Calculated properties

We ran PBE0-1/3 on InSiO3 (space group P-31m) and found that its bulk modulus is 140 GPa.
When RbBrCl2 (space group R-3m) is calculated with DFT-PBEsol, the bulk modulus is 13 GPa.
When InGaAl₄Sb₆ (space group P3m1) is calculated with DFT-PBEsol, the bulk modulus is 51 GPa.
When CuGaTeS (space group Cc) is calculated with DFT (LDA), the bulk modulus is 74 GPa.
We ran SevenNet-l3i5+D3(BJ) (machine-learned potential) on Ga4CO4 (space group I-4) and found that its bulk modulus is 103 GPa.
We ran DFT-PBEsol on SrPt₂Ga₃ (space group P6/mmm) and found that its bulk modulus is 108 GPa.
When PtPdAgIn (space group Pmmm) is calculated with DFT-PBEsol, the bulk modulus is 168 GPa.
When Mg₃Hf₅Zr (space group Cm) is calculated with DFT-r2SCAN, the bulk modulus is 80 GPa.